Calculated properties

crystal  symmetry  theory  K0 [GPa]
AlB3N4  P-43m  PET-OMAD-S (machine-learned potential)  304
Ga3P2Sb  #156  PBEsol  69